With r2SCAN, we obtain for cleavage on the (211) plane of TiC in Fm-3m (a cut that shares one atomic plane's atoms between the two sides, with C outermost on one side and Ti on the other) (remark: r2SCAN probably overstates the clean faces' magnetism; this cut was chosen for its relaxed work, and a flat one may break fewer bonds) a maximum local magnetic moment at a rigid opening of 1.4 Å of 0.27 Bohr magnetons, a maximum local magnetic moment at a rigid opening of 1.9 Å of 0.50 Bohr magnetons, a maximum local magnetic moment at a rigid opening of 2.6 Å of 0.74 Bohr magnetons, a maximum local magnetic moment at a rigid opening of 3.6 Å of 0.76 Bohr magnetons and a maximum local magnetic moment at large rigid separation of 0.76 Bohr magnetons.
Calculations on an O atom (bonded to 3 In; 3.99 Å from the defect) at interstitial H (charge -1; as H on metal; nearest metals Zn at 1.7 Å, In at 1.9 Å, Zn at 2.6 Å, In at 3.2 Å and In at 3.3 Å) in amorphous In-Ga-Zn oxide (In:Ga:Zn = 5:1:3) with r2SCAN (remark: such values missed their lab check; a learned potential made the glass; usually not the lowest form at this charge; includes a lasting rearrangement of the glass) yield a ¹⁷O quadrupolar coupling constant C_Q of 4.03 MHz and an EFG asymmetry parameter η of 0.26.
With DD-PBE0 on HSE06 geometries, we obtain for an interstitial iron atom (Feᵢ) in cubic GaAs (charge +2, spin 2, about C3v symmetry, nucleus: As with 1 Fe at 2.48 Å and 4 Ga at 2.51 to 2.55 Å, 2.48 Å from the atom with the most spin, mean of 3 alike) a C_Q(⁷⁵As) of -21.8 MHz and a net unpaired spin inside the atomic Voronoi polyhedron of 0.110 electrons.
With r2SCAN with semicore states, we obtain for a Ga atom (bonded to 4 O at 1.82 to 1.85 Å) in amorphous mixed oxide of indium, gallium and zinc in the atomic proportions 1:4:1 (melt-quench model no. 6, without defects) (remark: such values missed their lab check; a learned potential made the glass; the sign means little, as η is near 1) a C_Q(⁷¹Ga) of -10.1 MHz.
Calculations on the reactant complex of the gas-phase protolysis Rh(EtCp)(cod) + HCOOH → Rh(HCOO)(cod) + EtCpH (singlet; EtCpH: 1-ethylcyclopentadiene, cod: 1,5-cyclooctadiene) with ωB97X-D3(BJ) yield a r_H–C (bond formed during the reaction) of 2.60 Å and a H-C Mayer bond order (bond formed by the reaction) of 0.03.
Calculations on Ti(CH2) adsorbed on Si/Ti-terminated C54-TiSi2(131) (axes a < b < c) with optB88-vdW//rev-vdW-DF2 (remark: the same calculation in rev-vdW-DF2 missed its lab check) yield an energy of formation from Ti(s), CH₄(g) and H₂(g) of 0.74 eV.
Calculations on K on Al's site in NiAl in Pm-3m with r2SCAN yield a Bader charge on K of 0.48 e, a K site moment, m(K) of 0 Bohr magnetons, a V_rel of 14.5 Å^3, a shortest K-Ni interatomic distance of 2.66 Å and a shortest K-Al interatomic distance of 2.93 Å.
With TASK on r2SCAN geometries, we obtain for heavily doped InSb (F-43m) with 1.56% substitution of Sb by C ([C] = 2.3×10²⁰ cm⁻³) (periodic doping, neutral charge state, lattice vectors held at pristine r2SCAN+rVV10 values, SOC off) (remark: not checked against measurements) a doping-induced valence band edge shift (aligned at the host cores) of 0.005 eV, an unfolded spectral weight of the valence band maximum of 98 %, a fraction of the valence band edge state on carbon of 0.6 %, a change in CBM energy due to doping, with the host atom cores as reference of -0.138 eV, a spectral weight retained by the conduction band edge of 88 % and a percentage contribution of carbon to the conduction band minimum (CBM) of 2.3 %.
Calculations on gaseous ZnF(OH) (name: fluoro(hydroxo)zinc) with binary-encounter-Bethe (BEB) theory on G0W0 levels//ωB97X-D3(BJ) (remark: this method missed its lab check) yield a maximum of the total ionization cross section σ_ion(E) for electron collisions of 6.15 Å².
Calculations on a gallium dopant on a hafnium site next to a silicon dopant on a hafnium site (Ga_Hf–Si_Hf) in HfZrO₄ in Pc, monoclinic (polar orthorhombic phase, Hf and Zr in alternate (001) planes, charge 0, spin 1/2, about C1 symmetry, nucleus: Ga with 4 O at 1.89 to 1.96 Å, part of the defect, 2.89 Å from the atom with the most spin) with DD-PBE0 on HSE06 geometries (remark: a lower, rearranged state exists; the isotropic part lacks core polarization) yield an A_iso(⁶⁹Ga) of -6.53 MHz and a b(⁶⁹Ga) (axial hf term, A∥ = a + 2b) of 0.42 MHz.
Calculations on an O atom (bonded to 2 In and 1 Ga; 4.00 Å from the defect) at an O vacancy holding one H (charge +1; as H on metal; the missing O was bonded to 3 In; nearest metals In at 2.0 Å, In at 2.1 Å, In at 2.3 Å, Zn at 2.8 Å and Ga at 3.3 Å) in amorphous In-Ga-Zn oxide (In:Ga:Zn = 3:1:1) with r2SCAN (remark: not checked against measurements; a learned potential made the glass; includes a lasting rearrangement of the glass; without the cell's charged background, about 0.2 eV higher per unit of positive charge; with the core hole its sign may differ) yield an O 1s XPS binding energy shift (initial-state approximation) referenced to the mean of all O sites in the defect-free film of -0.31 eV and an O 1s binding energy shift in the initial-state approximation, relative to the same atom without the defect of -0.02 eV.
With r2SCAN+rVV10, we obtain for a free-standing (101) film of 6 cation layers cut from polar orthorhombic (Pmn21) HfO2 (indexed on a 3.4 × 5.1 × 3.8 Å cell, with 1 H2O taken up on each face per 26 Å² cell, faces named by its polarization as cut) (remark: not checked against measurements; the film left that phase as it relaxed, and what it became depends on the search) a mean cation Bader charge Q_B in cation layer 1 from the positively polarised surface of 2.63 e, a mean cation Bader charge Q_B in cation layer 2 from the positively polarised surface of 2.66 e, a mean cation Bader charge Q_B in cation layer 3 from the positively polarised surface of 2.67 e, a mean cation Bader charge Q_B in cation layer 4 from the positively polarised surface of 2.67 e, a mean cation Bader charge Q_B in cation layer 5 from the positively polarised surface of 2.66 e and a mean cation Bader charge Q_B in cation layer 6 from the positively polarised surface of 2.64 e.
Calculations on a near-interfacial silicon vacancy in a SiO₂/Si₀.₇₅Ge₀.₂₅ heterostructure ((001) orientation, Si₀.₇₅Ge₀.₂₅ strained in plane to match silicon) (Si₀.₇₅Ge₀.₂₅ side of interface 1, d = 3.5 Å, NN = 1 Ge + 3 Si) with r2SCAN (remark: one site in one model; one charge is only metastable; the defect moves or rebonds away from this site; a nearby site is lower; a lower state of another sort isn't counted; includes a wider rearrangement of the stack; the same calculation in HSE06 missed its lab check) yield a (+2/0) charge transition level above the VBM of Si₀.₇₅Ge₀.₂₅ of -0.28 eV.
With PBEsol on HSE06 geometries, we obtain for a vanadium dopant on a silicon site next to a vacant silicon site in 4H-SiC (4H polytype, charge -2, spin 1/2, on the hexagonal site of Si and the quasi-cubic site of Si, about C1 symmetry, nucleus: C with 4 Si at 1.87 to 1.91 Å, 2.93 Å from the atom with the most spin) (remark: the ground state is unsure) an isotropic ¹³C hyperfine coupling constant of 10.2 MHz, an anisotropic ¹³C HFC A_aniso (A∥ = A_iso + 2A_aniso) of 2.77 MHz and a net unpaired spin inside the atomic Voronoi polyhedron of 0.026 electrons.
With r2SCAN+rVV10 + harmonic transition-state theory on rescaled rev-vdW-DF2 geometries and vibrations, we obtain for the inward O diffusion step at the CoSi(100) surface terminated by Co and Si (most weakly bound O adatom at a coverage of 5.1 atoms/nm² (4 per cell), the rest remaining adsorbed, from its most stable surface site to its most stable subsurface site within 2.15 Å of the surface) (remark: not checked against measurements; the slab may have a lower magnetic state; rough, as the saddle is mainly a motion of other atoms; the saddle leads to a state with another adatom moved) a lg(k/s⁻¹) at 200 °C of -7.4, a lg(k/s⁻¹) at 300 °C of -3.9 and a lg(k/s⁻¹) at 400 °C of -1.4.
With HSE06, we obtain for a C vacancy near the interface of nitrided SiO2 on the polar faces of 4H-SiC (6.4 Å into the 4H-SiC from interface 1, the Si face, (0001), of 4H-SiC against nitrided SiO2, at a site bonded to 4 Si, Fermi level at the VBM of 4H-SiC, against graphite) (remark: one site in one model; not checked against measurements) a ΔH_f (q = +2) of 1.57 eV, a ΔH_f (q = +1) of 3.01 eV, a ΔH_f (q = 0) of 4.52 eV, a ΔH_f (q = -1) of 7.26 eV and a ΔH_f (q = -2) of 10.12 eV.